Computed values

We ran PBEsol+U on Zn2Hg2SSe2Te (space group Pmm2) and found that its formation energy referenced to the Pmm2 phases of Hg₄SSe₂Te and Zn₄SSe₂Te is 23.10 meV atom⁻¹.